the reaction of SiH(NH2)2-NHSiH3 (H-rich nitride or polysilazane model cluster) with liquid water to break the Si–N bond (neat H₂O, associative path, 3 added explicit H₂O) was studied in r2SCAN-D4/SMD//B3LYP-D4 (remark: this method missed its lab check), where its Gibbs free energy of association of the separated reactants into the reactant complex at 25 °C equals 6.4 kJ/mol, its relative Gibbs energy of TS1 (Si-O formation, 25 °C, separated reactants taken as zero) equals 62.4 kJ/mol, its G_rel of the 1st intermediate (adduct, T = 25 °C, referenced to separated reactants) equals -20.2 kJ/mol, its Gibbs free energy of the second transition state (H transfer) relative to the separated reactants at 25 °C equals 4.9 kJ/mol, its relative free energy at 25 °C of the adduct formed as the second intermediate, with the sum of the isolated reactants set to zero equals 7.9 kJ/mol and its ΔG(INT3, adduct) vs. separated reactants at 25 °C equals -2.1 kJ/mol.